| formula | case | method | remark | zero-point energy contribution to the forward reaction barrier for hydrogen (¹H) [eV] | ΔZPE of the forward barrier for D [eV] | ZPE correction to the reverse activation energy (H) [eV] | zero-point energy correction to the reverse barrier for deuterium [eV] | zero-point energy correction to the reaction energy, with hydrogen [eV] | zero-point energy contribution to ΔE of reaction, with deuterium [eV] |
|---|---|---|---|---|---|---|---|---|---|
| near-interface Si dangling-bond defect backed by one N and two C at nitrided SiO<sub>2</sub> on 4H-SiC(11-20) | 0.6 Å into the 4H-SiC from interface 1, total charge 0, reaction: Si-H + NH3 → Si-NH2 + H2 | DFT-r2SCAN | one path at one site in one model; only H's modes are counted, with one too many at the saddle; not checked against measurements | -0.117 | -0.083 | 0.058 | 0.041 | -0.175 | -0.124 |
| Si dangling-bond defect of the N_2O≡Si type near the interface of Si<sub>2</sub>N<sub>2</sub>O on Si(001) | 3.4 Å into the amorphous Si2N2O from interface 2, total charge 0, reaction: Si-F + H2O → Si-OH + HF | DFT-r2SCAN | one path at one site in one model; the end differs between HSE06 and r2SCAN; only H's modes are counted, with one too many at the saddle; not checked against measurements | -0.097 | -0.068 | -0.057 | -0.041 | -0.040 | -0.028 |
| regular network In-O bond near the interface of a-In<sub>3</sub>GaZn<sub>2</sub>O<sub>8</sub> with an a-Al<sub>2</sub>O<sub>3</sub> overlayer | 3.3 Å into the amorphous In3GaZn2O8 from interface 2, total charge 0, reaction: In-O + H2O → In-OH + H-O | DFT-r2SCAN | one path at one site in one model; an end point may not be fully relaxed; only H's modes are counted; not checked against measurements | -0.155 | -0.110 | -0.138 | -0.097 | -0.018 | -0.013 |
| non-defect O atom near the interface of a-In<sub>3</sub>GaZn<sub>2</sub>O<sub>8</sub> with an a-HfO<sub>2</sub> overlayer | 5.5 Å into the amorphous HfO2 from interface 1, total charge +1, reaction: O-H → H on another O, sought towards the channel's middle | DFT-r2SCAN | one path at one site in one model; may include a change elsewhere in the stack; the products have a lower arrangement; only H's modes are counted; not checked against measurements | -0.139 | -0.098 | -0.139 | -0.098 | 0.000 | 0.000 |
| non-defect O atom near the interface of a-InGa<sub>3</sub>Zn<sub>2</sub>O<sub>8</sub> with an a-HfO<sub>2</sub> overlayer | 2.0 Å into the amorphous HfO2 from interface 2, total charge +1, reaction: O-H → H on another O, sought towards the channel's middle | DFT-r2SCAN | one path at one site in one model; only H's modes are counted; not checked against measurements | -0.077 | -0.055 | -0.135 | -0.096 | 0.058 | 0.041 |
| near-interface Si dangling-bond defect (two Ge neighbors, one O neighbor) in HfO<sub>2</sub>/SiO<sub>2</sub>/strained Si<sub>0.75</sub>Ge<sub>0.25</sub>(001) (lattice-matched in plane to Si) | 0.4 Å into the Si0.75Ge0.25 from interface 4, the lower (001) face of Si0.75Ge0.25 against SiO2, total charge 0, reaction: Si-F + H2O → Si-OH + HF | DFT-r2SCAN | one path at one site in one model; only H's modes are counted; not checked against measurements | -0.142 | -0.100 | -0.091 | -0.064 | -0.051 | -0.036 |
| a regular O atom near the interface of amorphous Al2O3 on amorphous InGaZnO4 | 1.5 Å into the amorphous InGaZnO4 from interface 1, total charge +1, reaction: O-H → H on another O, sought towards the channel's middle | DFT-r2SCAN | one path at one site in one model; only H's modes are counted; not checked against measurements | -0.139 | -0.098 | -0.139 | -0.099 | 0.001 | 0.000 |
| regular network Si-O bond near the interface of a-SiO<sub>2</sub> with an a-HfO<sub>2</sub> overlayer | 1.3 Å into the amorphous SiO2 from interface 1, total charge 0, reaction: Si-O + HF → Si-F + H-O | DFT-r2SCAN | one path at one site in one model; an end point may not be fully relaxed; more than one step, with one saddle converged; the path dips below its start; only H's modes are counted; not checked against measurements | -0.108 | -0.076 | -0.128 | -0.091 | 0.020 | 0.014 |
| SiO2 on Si0.75Ge0.25(110) strained to Si | Si dangling bond (backed by three Si, a centre of the Pb family) near the interface, 0.9 Å into the Si0.75Ge0.25 from interface 1, total charge 0, reaction: Si• + HCl → Si-Cl + H | DFT-r2SCAN | one path at one site in one model; the released atom ends up bonded, not free; only H's modes are counted; not checked against measurements | -0.147 | -0.104 | -0.161 | -0.114 | 0.015 | 0.010 |
| N-Si2 dangling bond near the polar GaN/Si<sub>3</sub>N<sub>4</sub> interfaces | 2.4 Å into the amorphous Si3N4 from interface 2, the N face, (000-1), of GaN against Si3N4, total charge 0, reaction: N• + H2 → N-H + H | DFT-r2SCAN | one path at one site in one model; the released atom ends up bonded, not free; only H's modes are counted; not checked against measurements | -0.141 | -0.100 | -0.352 | -0.249 | 0.211 | 0.149 |
| regular Si-N bond near the interface of nitrided SiO2 on Si(001) | 1.5 Å into the amorphous SiO2 from interface 1, total charge 0, reaction: Si-N + HF → Si-F + H-N | DFT-r2SCAN | one path at one site in one model; may include a change elsewhere in the stack; only H's modes are counted, with one too many at the saddle; not checked against measurements | 0.020 | 0.014 | -0.011 | -0.008 | 0.030 | 0.021 |
| N dangling bond bonded to three Al in the Al<sub>2</sub>O<sub>3</sub>/Al<sub>0.25</sub>Ga<sub>0.75</sub>N(0001) interfacial region | 1.1 Å into the Al0.25Ga0.75N from interface 2, the N face, (000-1), of Al0.25Ga0.75N against Al2O3, total charge 0, reaction: N• + H2 → N-H + H | DFT-r2SCAN | one path at one site in one model; the start was held apart, and is no minimum; the H2 is bound to the site; the released atom ends up bonded, not free; a doubtful saddle; no saddle lies above both ends; only H's modes are counted; not checked against measurements | 0.000 | 0.000 | -0.058 | -0.041 | 0.058 | 0.041 |
| O-vacancy defect near the interface between HfO<sub>2</sub> and Si(001) | 0.3 Å into the amorphous HfO2 from interface 1, the upper (001) face of Si against HfO2, total charge +1, reaction: H in the O vacancy → the vacancy + H on a nearby anion | DFT-r2SCAN | one path at one site in one model; only H's modes are counted; not checked against measurements | -0.084 | -0.060 | -0.180 | -0.127 | 0.095 | 0.067 |
| dangling bond on a Ga atom back-bonded to two As and one O, near the interface between Al<sub>2</sub>O<sub>3</sub> and GaAs(001) terminated by Ga | 0.8 Å into the GaAs from interface 1, the upper cation-terminated (001) face of GaAs against Al2O3, total charge 0, reaction: Ga• + H2 → Ga-H + H | DFT-r2SCAN | one path at one site in one model; the released atom ends up bonded, not free; the H2 is bound to the site; only H's modes are counted; not checked against measurements | -0.141 | -0.100 | -0.079 | -0.056 | -0.062 | -0.044 |
| N-vacancy defect near the interface between Si<sub>3</sub>N<sub>4</sub> and Si(001) | 3.7 Å into the amorphous Si3N4 from interface 1, total charge +1, reaction: the N vacancy + H2 → 2 H on its cations | DFT-r2SCAN | one path at one site in one model; a route with other bond changes is lower; only H's modes are counted; not checked against measurements | 0.020 | 0.014 | -0.064 | -0.045 | 0.084 | 0.059 |
| a Si dangling bond (backed by three Si) near the interface of HfSiO4 on Si(001) | 0.5 Å into the Si from interface 2, the lower (001) face of Si against HfSiO4, total charge +1, reaction: Si-H + H on an anion → bare Si + H2 | DFT-r2SCAN | one path at one site in one model; the H2 is bound to the site; the end is hardly a minimum; the reactants have a lower arrangement; only H's modes are counted, with one too many at the saddle; the same calculation in HSE06 missed its lab check | -0.137 | -0.097 | 0.003 | 0.002 | -0.140 | -0.099 |
| O vacancy near the amorphous HfO<sub>2</sub>/amorphous In<sub>2</sub>O<sub>3</sub> interface | 5.4 Å into the amorphous HfO2 from interface 1, total charge +1, reaction: H in the O vacancy → the vacancy + H on a nearby anion | DFT-r2SCAN | one path at one site in one model; the products have a lower arrangement; only H's modes are counted; not checked against measurements | -0.037 | -0.026 | -0.153 | -0.108 | 0.117 | 0.083 |
| non-defect O atom near the interface of a-InGaZn<sub>4</sub>O<sub>7</sub> with an a-Al<sub>2</sub>O<sub>3</sub> overlayer | 0.7 Å into the amorphous Al2O3 from interface 1, total charge +1, reaction: O-H → H on another O, sought towards the channel's middle | DFT-r2SCAN | one path at one site in one model; only H's modes are counted; not checked against measurements | -0.120 | -0.085 | -0.135 | -0.096 | 0.015 | 0.011 |
| threefold-coordinated N with a dangling bond (bonded to two Ga and one Al) near Si<sub>3</sub>N<sub>4</sub>/Al<sub>0.25</sub>Ga<sub>0.75</sub>N interfaces on polar Al<sub>0.25</sub>Ga<sub>0.75</sub>N faces | 1.0 Å into the Al0.25Ga0.75N from interface 2, the N face, (000-1), of Al0.25Ga0.75N against Si3N4, total charge 0, reaction: N-H + H′2 → N-H′ + HH′ | DFT-r2SCAN | one path at one site in one model; an end point may not be fully relaxed; the path dips below its end; more than one step, with one saddle converged; only H's modes are counted; not checked against measurements | -0.010 | -0.007 | -0.012 | -0.009 | 0.002 | 0.002 |
| missing O atom near the interface of Al<sub>2</sub>O<sub>3</sub> with 4H-SiC(0001) | 0.8 Å into the amorphous Al2O3 from interface 1, the Si face, (0001), of 4H-SiC against Al2O3, total charge +1, reaction: H in the O vacancy → the vacancy + H on a nearby anion | DFT-r2SCAN | one path at one site in one model; the products have a lower arrangement; only H's modes are counted; not checked against measurements | -0.071 | -0.050 | -0.151 | -0.107 | 0.080 | 0.057 |
| O vacancy near the amorphous HfO<sub>2</sub>/amorphous InGaZn<sub>4</sub>O<sub>7</sub> interface | 0.9 Å into the amorphous InGaZn4O7 from interface 2, total charge +1, reaction: H in the O vacancy → the vacancy + H on a nearby anion | DFT-r2SCAN | one path at one site in one model; an end point may not be fully relaxed; only H's modes are counted; not checked against measurements | -0.066 | -0.046 | -0.178 | -0.126 | 0.112 | 0.080 |
| O vacancy near the amorphous Al<sub>2</sub>O<sub>3</sub>/amorphous InGa<sub>3</sub>Zn<sub>2</sub>O<sub>8</sub> interface | 0.7 Å into the amorphous Al2O3 from interface 1, total charge +2, reaction: H in the O vacancy + H on a nearby anion → the vacancy + H2 | DFT-r2SCAN | one path at one site in one model; only H's modes are counted; not checked against measurements | -0.156 | -0.111 | -0.067 | -0.047 | -0.089 | -0.063 |
| an O vacancy near the interface of amorphous HfO2 on amorphous Al2O3 | 5.0 Å into the amorphous Al2O3 from interface 1, total charge +1, reaction: H in the O vacancy → the vacancy + H on a nearby anion | DFT-r2SCAN | one path at one site in one model; the end is hardly a minimum; the products have a lower arrangement; only H's modes are counted, with one too many at the saddle; not checked against measurements | 0.010 | 0.007 | -0.071 | -0.050 | 0.081 | 0.057 |
| V_O near the interface of orthorhombic Hf<sub>0.5</sub>Zr<sub>0.5</sub>O<sub>2</sub> with its (100) face on amorphous SiO<sub>2</sub> | 1.8 Å into the amorphous SiO2 from interface 1, total charge 0, reaction: Si-Si + a free H atom → Si• + H-Si, or a bridge of H | DFT-r2SCAN | one path at one site in one model; an end point may not be fully relaxed; may include a change elsewhere in the stack; more than one step, with one saddle converged; the path dips below its end; only H's modes are counted; not checked against measurements | -0.003 | -0.002 | -0.190 | -0.134 | 0.186 | 0.132 |